First-principles data

formula & system & theory & remark & log10 of the uptake rate on TiN(100) over that on Si3N4 (150 °C) & log10 of the uptake rate on TiN(100) over that on Si3N4 (250 °C) & log10 of the uptake rate on TiN(100) over that on Si3N4 (350 °C) \\
\hline
clean TiN(100) versus NH2/NH-terminated amorphous Si3N4 (4.3 and 4.3 nm⁻², respectively) & initial uptake of ZrCl4 after the inhibitor butanethiol (100 Pa; a layer with a one-molecule gap in each cell wherever it stays), precursor partial pressure 10 Pa & transition-state theory on r2SCAN+rVV10 (no better than guessing on published processes) & this method missed its lab check on sticking probabilities; first steps on ideal surfaces, not a film's selectivity; one patch of a glass that a learned potential made; the slab has a lower form; this approach missed its lab check on selectivity; uptake on Si3N4 may be too high; uptake on TiN(100) is rough & -14.3 & -12.5 & -11.3 \\